First-principles data

1. FePdNi [I4mm]: MACE-MPA-0 (machine-learned potential) (remark: without LO-TO splitting) maximum zone-center phonon frequency (no LO-TO splitting) 248 cm^-1